Calculations on a Cu dopant on a Zn site in potassium zinc fluoride fluoroperovskite (on 1 of 8 sublattice sites) with vdW-DF-cx yield a net spin magnetization integrated over the cell of 1 μB and a maximum local spin moment of 0.680 μB.
With r²SCAN, we obtain for the neutral Cu interstitial in tetragonal cesium bifluoride (calculated in a cell of 32 atoms) a net spin magnetization integrated over the cell of 1 μB and a maximum local spin moment of 0.552 μB.
Calculations on a Cl dopant on an O site (4-fold site) in ordered Hf₀.₂₅Zr₀.₅Ti₀.₂₅O₂ (Fmm2) (on 1 of 16 sublattice sites) with LAK yield a net spin magnetization integrated over the cell of 1 μB and a maximum local spin moment of 0.880 μB.
With RPBE, we obtain for the neutral Cu interstitial in silica (C2) (calculated in a cell of 36 atoms) a net spin magnetization integrated over the cell of 1 μB and a maximum local spin moment of 0.611 μB.
Calculations on a neutral native F interstitial in rock-salt lithium fluoride (calculated in a cell of 32 atoms) with PBE yield a net spin magnetization integrated over the cell of 1 μB and a maximum local spin moment of 0.406 μB.
Calculations on a neutral Zn vacancy (site 4 of 4) in MgZn₂Te₃ (P3m1) (calculated in a cell of 36 atoms) with LDA (remark: doubtful) yield a net spin magnetization integrated over the cell of 0.004 μB.
Calculations on a Mn dopant on a Zn site (site 1 of 2) in ordered Mg₀.₂₅Zn₀.₇₅O (Amm2) (on 1 of 12 sublattice sites) with AM05 yield a net spin magnetization integrated over the cell of 5 μB and a maximum local spin moment of 4.484 μB.
With LDA, we obtain for a neutral P vacancy in wurtzite aluminum phosphide (calculated in a cell of 36 atoms) (remark: doubtful) a net spin magnetization integrated over the cell of 0.001 μB and a maximum local spin moment of 0.000 μB.
With r2SCAN+D3(BJ), we obtain for Ag substituting for Cd in CdZnS2 (P3m1) (1 in 9) (remark: doubtful: the moment doesn't fit the electron count, so bands are partly filled on this k-mesh) a net spin magnetization integrated over the cell of 0.701 μB and a maximum local spin moment of 0.124 μB.
With PBE, we obtain for a N dopant on an O site (next to 3 Hf) in ordered Hf₀.₅Ti₀.₅O₂ (Pmma) (12.5% N-doped) a net spin magnetization integrated over the cell of 1 μB and a maximum local spin moment of 0.625 μB.
Calculations on a neutral H vacancy (site 2 of 2) in LiH2N (C2) (32-atom cell) with r2SCAN+D3(BJ) yield a net spin magnetization integrated over the cell of 1 μB and a maximum local spin moment of 0.597 μB.
Calculations on an As dopant on a Se site in ordered InTe₀.₂₅Se₀.₂₅S₀.₅ (P3m1) (on 1 of 4 sublattice sites) with PBE+D3(BJ) (remark: doubtful: the moment doesn't fit the electron count, so bands are partly filled on this k-mesh) yield a net spin magnetization integrated over the cell of 0.555 μB and a maximum local spin moment of 0.054 μB.
Calculations on a Bi dopant on a Si site (site 1 of 2) in ZrSi₅N₈ (I-4) (on 1 of 10 sublattice sites) with WC (remark: doubtful) yield a net spin magnetization integrated over the cell of 0.333 μB and a maximum local spin moment of 0.059 μB.
With mBJ, we obtain for neutral S on the Pb site in PbSnS₂ (Amm2) (calculated in a cell of 24 atoms) a net spin magnetization integrated over the cell of 2 μB and a maximum local spin moment of 0.778 μB.
Calculations on a neutral N vacancy (site 1 of 8) in SiGe5N8 (Pm) (28-atom cell) with r²SCAN (remark: doubtful) yield a net spin magnetization integrated over the cell of 1 μB.
Calculations on a Sb dopant on a Mo site in ordered W₀.₅Mo₀.₅S₁.₅Se₀.₅ (P3m1) (on 1 of 4 sublattice sites) with HSEsol (remark: doubtful) yield a net spin magnetization integrated over the cell of 1 μB.
With PBE, we obtain for In substituting for Si in chalcopyrite MgSiP2 (I-42d) (25% In) (remark: doubtful) a net spin magnetization integrated over the cell of 0.368 μB and a maximum local spin moment of 0.042 μB.
Calculations on B substituting for C in CoCO3 (R-3c) (12.5% B) with optB88-vdW (remark: not the ground state) yield a net spin magnetization integrated over the cell of 24.96 μB and a maximum local spin moment of 2.665 μB.
With revPBE+D3(BJ), we obtain for an Au dopant on a Zn site in ordered Mg₀.₅Zn₀.₅O (R-3m) (biaxially strained by -1.5% in the (0001) plane ({111} in cubic notation), 25% replaced by gold) a net spin magnetization integrated over the cell of 1 μB and a maximum local spin moment of 0.445 μB.
Calculations on a neutral Al vacancy (site 3 of 5) in ordered AlP₀.₈As₀.₂ (R3m) (calculated in a cell of 70 atoms) with PBE+D3 yield a net spin magnetization integrated over the cell of 3 μB and a maximum local spin moment of 0.563 μB.
Calculations on an As dopant on a S site in ordered Li₂S₀.₅Se₀.₅ (R-3m) (25% As-doped) with PBE yield a net spin magnetization integrated over the cell of 1 μB and a maximum local spin moment of 0.244 μB.
Calculations on Cd substituting for Al (site 3 of 4) in Al4Se3S (P3m1) (1 in 16) with r2SCAN+D3(BJ) (remark: doubtful) yield a net spin magnetization integrated over the cell of 1 μB.
Calculations on neutral Al on the As site in ordered AlAs₀.₅P₀.₅ (P-4m2) (calculated in a cell of 32 atoms) with PBEsol+D3(BJ) (remark: doubtful: the moment doesn't fit the electron count, so bands are partly filled on this k-mesh) yield a net spin magnetization integrated over the cell of 1.683 μB and a maximum local spin moment of 0.136 μB.
Calculations on V substituting for W in MoWO6 (P4mm) (1 in 4) with PBEsol (remark: doubtful) yield a net spin magnetization integrated over the cell of 0.104 μB and a maximum local spin moment of 0.009 μB.
With HSE06, we obtain for a N dopant on an O site in Al₆O (R-3m) (on 1 of 4 sublattice sites) (remark: doubtful) a net spin magnetization integrated over the cell of 0.016 μB and a maximum local spin moment of 0.000 μB.
Calculations on the neutral Cu interstitial in ordered Hf₀.₂₅Zr₀.₂₅Ti₀.₅O₂ (P2) (calculated in a cell of 36 atoms) with PBEsol+U (remark: doubtful) yield a net spin magnetization integrated over the cell of 0.005 μB and a maximum local spin moment of 0.002 μB.
Calculations on a neutral native Sc interstitial in YScTa₂O₈ (P2) (calculated in a cell of 24 atoms) with PBEsol yield a net spin magnetization integrated over the cell of 0.931 μB and a maximum local spin moment of 0.166 μB.
Calculations on a P dopant on an O site (next to 1 Fe and 3 La) in La₃FeO₆ (R3) (on 1 of 18 sublattice sites) with r²SCAN yield a net spin magnetization integrated over the cell of 14 μB and a maximum local spin moment of 3.783 μB.
With PBE, we obtain for a neutral native Ge interstitial in TiPtGe (I-4m2) (biaxially strained by +0.8% in the (001) plane (ordered-cell indices), supercell of 24 atoms) (remark: doubtful) a net spin magnetization integrated over the cell of 0.353 μB and a maximum local spin moment of 0.234 μB.
Calculations on a neutral Cu vacancy in 2H-CuScO2 (P63/mmc) (32-atom cell) with B3LYP (remark: doubtful) yield a net spin magnetization integrated over the cell of 0.500 μB and a maximum local spin moment of 0.189 μB.
With PBEsol+U, we obtain for a neutral native O interstitial in nickel oxide (R-3m) (calculated in a cell of 28 atoms) a net spin magnetization integrated over the cell of 0.000 μB and a maximum local spin moment of 1.630 μB.
Calculations on a C dopant on a N site (site 2 of 6) in ordered In₀.₅Sc₀.₅N (Cm) (on 1 of 18 sublattice sites) with r2SCAN+D3(BJ)-ATM yield a net spin magnetization integrated over the cell of 1 μB and a maximum local spin moment of 0.501 μB.